At the r2SCAN level, tetragonal PuAm4O10 (I4/mmm, no. 139) shows an E_form of -3.19 eV atom⁻¹.